First-principles data

reaction Al(CH3)* → Al* + CH3* on Al-terminated Al3Ta(110) precovered with 17.2 Al per nm², slab area 1.4 × 10⁻¹⁴ cm² per cell
functional: harmonic transition-state theory on RPBE//rev-vdW-DF2
remark: the surface itself rearranges; the saddle has no imaginary mode on a rigid slab
log10 of the reverse reaction rate per site in s⁻¹ at unit coverages and 300 °C: 8.9

w-aluminum nitride, vanadium at the aluminum position, charge 0, spin 1, about C3v symmetry, nucleus: N with 3 Al at 1.87 to 1.89 Å and 1 V at 1.97 Å, 1.97 Å from the atom with the most spin, mean of 3 alike
functional: hybrid DFT (HSE06)
principal component of A(¹⁴N) with the smallest absolute value: -2.18 MHz
intermediate-magnitude principal value of the ¹⁴N hyperfine tensor: -2.85 MHz
A(¹⁴N) principal value (largest in magnitude): -3.75 MHz
part of the ¹⁴N hyperfine constant a_iso due to core-electron spin polarization: 0.04 MHz

a regular Hf-O bond near the interface of orthorhombic HfO2(100) on amorphous SiO2, 0.6 Å into the orthorhombic HfO2 from interface 1, total charge 0, reaction: Hf-O + H2O → Hf-OH + H-O
functional: DFT (r2SCAN)
remark: one path at one site in one model; not checked against measurements
initial-state energy relative to the isolated neutral site and gas-phase H₂O: -0.77 eV
FS energy referenced to the separated reactants, neutral site and gas-phase H₂O: -0.50 eV

diamond cubic silicon (Fd-3m, cubic), Au_{Si}–Crᵢ complex, most favourable atomic arrangement for each defect charge
functional: hybrid DFT (HSE06)
remark: the spin is unsure
shift of the defect formation energy on -1.5% hydrostatic volume change, q = +1, Fermi level pinned at the valence band maximum: 103 meV
shift of the defect formation energy on +1.5% hydrostatic volume change, q = +1, Fermi level pinned at the valence band maximum: -100 meV
ΔEf at -2% biaxial strain in the (001) plane, lowest-energy defect orientation, q = +1, EF = E_VBM: 240 meV
ΔEf at +2% biaxial strain in the (001) plane, lowest-energy defect orientation, q = +1, EF = E_VBM: -25 meV
formation enthalpy change of the defect in charge state +1 with uniaxial loading along [110] to -1% strain, preferred orientation, Fermi energy at the valence-band edge: 99 meV
formation enthalpy change of the defect in charge state +1 with uniaxial loading along [110] to +1% strain, preferred orientation, Fermi energy at the valence-band edge: -18 meV

monoclinic zirconia (P2₁/c, monoclinic), N_{O}–Ti_{Zr} complex, charge +4, at a 3-fold site of O, C1 symmetry, local vibrational mode: the highest of 2, mainly a stretch of O-N
functional: HSE06 at r2SCAN's lattice
remark: its lab check passed, but had no case like this
harmonic frequency: 1222 1/cm

transition state for diffusion of S into the Al-terminated γ-TiAl(110) surface, indices of the four-atom cell, 1.5 S atoms/nm², between its most stable site up to 2.15 Å deep and that 2.15 to 5 Å deep
functional: rev-vdW-DF2
maximum host-atom displacement Δr_max: 0.85 Å
elastic strain energy stored in the host lattice: 2.96 eV

gas-phase protolysis Ir(MeCp)(cod) + N2H4 → Ir(NH2NH)(cod) + MeCpH, MeCpH: 1-methylcyclopentadiene, cod: 1,5-cyclooctadiene
functional: transition-state theory with Eckart tunneling on r2SCAN-D4//ωB97X-D3(BJ)
remark: the same calculation in ωB97M-V missed its lab check on rates
log₁₀ of the second-order rate constant (cm³ molecule⁻¹ s⁻¹) in the infinite-pressure limit at 100 °C: -27.4
log₁₀ of the second-order rate constant (cm³ molecule⁻¹ s⁻¹) in the infinite-pressure limit at 200 °C: -24.7
log₁₀ of the second-order rate constant (cm³ molecule⁻¹ s⁻¹) in the infinite-pressure limit at 300 °C: -23.0
log₁₀ of the second-order rate constant (cm³ molecule⁻¹ s⁻¹) in the infinite-pressure limit at 400 °C: -21.7

pristine Cu(111), Si atom (in SiH3; bonded to 3 H, and to 3 Cu of the surface) of the adsorbed product of the step SiH3(NiPr2) → SiH3* + NiPr2*, at a coverage of 1.14/nm²
functional: r2SCAN+rVV10
remark: the product may have lower forms
shortest Si–H bond: 1.49 Å
maximum bond distance r_max(Si–H): 1.57 Å
minimum Si–Cu bond distance to the substrate: 2.40 Å
d_max(Si–Cu_surf): 2.44 Å
perpendicular height above the outermost heavy atom of the adsorbate-free substrate: 2.0 Å

Ir (Fm-3m), randomly placed Mg atoms on Ir sites, 12.0 per 100 lattice sites
functional: DFT-PBEsol
electronic density of states at the Fermi energy, N(EF): 0.86 states/(eV atom)

α-quartz silica, Ir_{Si} center, charge -2, spin 1/2, about C1 symmetry, nucleus: Si with 4 O at 1.58 to 1.65 Å, 2.96 Å from the atom with the most spin
functional: r2SCAN on HSE06 geometries
spin-up minus spin-down electron count in the atom's Voronoi cell: -0.002 electrons

RuSi (Pm-3m), Sb migration by the vacancy mechanism, on Si's site, paired with a vacancy of Si
functional: DFT (r2SCAN)
remark: not checked against measurements; activation energies built on it missed their lab check
migration barrier in all three dimensions: 2.83 eV
E_saddle,max (solute hops) − E_min (solute–vacancy pair): 2.83 eV

zinc oxide (P6₃mc, hexagonal), Na_i at the threading screw dislocation (b = c), b = [0001], u = [0001], lowest-energy core of those found, linear defect density 1/(10.4 Å)
functional: HSE06 on r2SCAN geometries
remark: not checked against measurements
most stable charge state at the dislocation core with the Fermi level at mid-gap: 1 e
equilibrium charge state q in the bulk for EF = E_VBM + Eg/2: 1 e

C-type yttrium oxide, Sc_{Y} center, 6-fold O-coordinated Y site, mean distance 2.28 Å, total magnetic moment 0 μB for q = 0 and 1 μB for q = -1
functional: HISS
remark: the host itself traps this carrier about as well; this method missed its lab check
(0/−1) thermodynamic transition level above the valence band edge: 6.13 eV
(0/−1) thermodynamic transition level below the conduction band edge: 0.29 eV

Si(OSiH₃)F₂-OSiH₃ + H2O (aq), TS3 of Si-O cleavage, SiO₂ cluster model, 6 further explicit waters, in pure water, associative path; at this point: Si-O breaks and H transfer
functional: ωB97M-V/SMD//B3LYP-D4
bond order (Wiberg) of the Si–O linkage to the departing fragment: 0.22
IAO charge on the central Si atom: 2.00 e
leaving O atom charge (IAO): -0.88 e

Ho-doped tetragonal (P42/nmc) HfO₂ with Ho on 18.8% of cation sites and compensating vacancies on 4.69% of O sites, no applied stress, one SQS realization with cell contents Hf₂₆Ho₆O₆₁
functional: r2SCAN+rVV10
remark: the tetragonal cell is distorted, and is tetragonal only on average; nearer to cubic than to tetragonal
cell volume divided by the number of cation sites: 33.55 Å³

diamond-cubic germanium, Bi_{Ge}–Si_{Ge} complex, at the measured lattice, charge +1, C3v symmetry, atom: the defect's Si, with 3 Ge and 1 Bi as neighbours
functional: DFT (r2SCAN)
largest principal self-force constant with all other atoms frozen: 13.1 eV/Å²
intermediate principal value of the onsite force-constant tensor Φii (all other atoms clamped): 13.1 eV/Å²
on-site IFC (softest axis, other atoms fixed): 10.8 eV/Å²